Computed values

HISS+SOC run on Nb₄VTl (Amm2, orthorhombic) finished: electronic density of states near the Fermi level (within about 0.4 eV) = 0.524 states/eV per atom, E_mix (ref. V₅Tl and Nb₅Tl, both Cmmm) = 6.190 meV/atom
DFT (PBEsol) run on Hf2S (P63/mmc), La substituting for Hf, 1 in 16 finished: electronic density of states near the Fermi level (within about 0.4 eV) = 0.496 states/eV per atom
r2SCAN+rVV10 run on NaCdAs (F-43m) finished: formation energy = -0.46 eV/atom
DD-r2SCANH run on InAl₃P₂As₂ (P3m1, trigonal), Se_{P} (next to 1 Al and 3 In), 1 out of 18 finished: calculated maximum bandgap in the neighbourhood of the Fermi energy = 2.115 eV, max. atomic spin moment ms = 0.042 μB
PET-OMat-S (machine-learned potential) run on Mg₄In₃ (P6₃/m, hexagonal) finished: formation energy = -0.06 eV/atom
HSE06 hybrid DFT run on Mg4CdHgZn2Se8 (Pm) finished: formation energy = -1.04 eV/atom
HISS run on Ca₄In₂O (001) (I4₁/amd, tetragonal), 13.7 Å thick layer finished: calculated bandgap energy = 0.00 eV
SevenNet-l3i5 (machine-learned potential) run on MgY₂Ag₅ (I4/mmm, tetragonal), neutral Ag_{Mg}, 32-atom cell, chemical potentials of the pure elements finished: energy of formation = 0.47 eV
r2SCAN meta-GGA run on rhombohedral BiFeO3 (R3c), Cr substituting for Bi, 1 in 8 finished: a-axis lattice constant = 5.515 angstrom, c-axis lattice parameter = 13.82 angstrom, average distance from the dopant site to its 6 nearest neighbors = 2.096 angstrom, ΔV/V (per-atom volumes) = -2.570 %
PBEsol+DMFT run on melilite-type Ca₂CoSi₂O₇, Y_{Ca}, 1 out of 8 finished: largest screened d-shell local moment in the paramagnetic phase = 2.882 μB, maximum instantaneous local moment of a d shell = 2.904 μB
HSE06 hybrid DFT run on Ba₂PdGa₂ (C2/m, monoclinic) (remark: doubtful: it includes the strain energy of another functional's geometry) finished: formation energy = -0.54 eV/atom
r2SCANh run on CuInSi₂O₆ (R3, rhombohedral), Ag_{Cu}, 1 out of 4 (remark: doubtful) finished: calculated maximum bandgap in the neighbourhood of the Fermi energy = 1.429 eV
HSE06 hybrid DFT run on Al₈PAs₆Sb (Pmm2, orthorhombic), Si_{P}, 1 out of 4 (remark: doubtful) finished: energy of substitution = 2.63 eV
r2SCAN meta-GGA run on W₂AlInO₈ (C2/c, monoclinic) finished: mass density = 7.939 g/cm3, nearest-neighbor distance averaged over all atoms = 1.949 angstrom, a-axis lattice constant = 13.14 angstrom, unit cell dimension b = 6.158 angstrom, c-axis lattice parameter = 9.293 angstrom, lattice angle β of the conventional cell = 134.8 degrees
HSE06 hybrid DFT run on MgSc₂VO₆ (P1, triclinic), neutral Arᵢ, 30-atom cell, chemical potentials of the pure elements finished: energy of formation = 7.04 eV
PBEsol+D3(BJ) run on MgZn₂S₃ (P6₃mc, hexagonal), neutral Mgᵢ, 36-atom cell, chemical potentials of the pure elements (remark: doubtful: it includes the strain energy of another functional's geometry) finished: energy of formation = 1.64 eV
r2SCAN meta-GGA run on ZrFeNiSi₂ (I4̄m2, tetragonal) finished: volume = 13.5 Å³ per atom
SCAN+rVV10 run on MgSc₃Ni₂ (P4/mmm, tetragonal), Ca_{Mg}, 11.1% Ca doping finished: electronic density of states near the Fermi level (within about 0.4 eV) = 0.703 states/eV per atom
TASK run on BiSb₃S₂Te₄ (Pm, monoclinic), sheet, 1 monolayer (remark: doubtful) finished: E_vac − E_CBM = 3.68 eV
HSE06 hybrid DFT run on CaZnPH (P63mc), (11-20) surface, 9.9 Å film finished: ionization energy = 4.55 eV
WC run on V4C3 (Cmmm), neutral V vacancy (5-fold site), 28-atom cell finished: electronic density of states near the Fermi level (within about 0.4 eV) = 0.553 states/eV per atom
HSE06 hybrid DFT run on Ti₂NiZn₅ (100) (I4/mmm, tetragonal), 3.8 Å thick layer (remark: doubtful: it includes the strain energy of another functional's geometry) finished: surface energy σ = 1.34 J/m2
HSE06 hybrid DFT run on Ti₄AuC₂Sb (P6̄m2, hexagonal), neutral V_{Au}, simulation box of 32 atoms finished: electronic density of states near the Fermi level (within about 0.4 eV) = 0.453 states/eV per atom
HSE06 hybrid DFT run on Na3NbSe4 (I-43m), (001) surface, 18.4 Å film finished: E_vac − E_CBM = 4.11 eV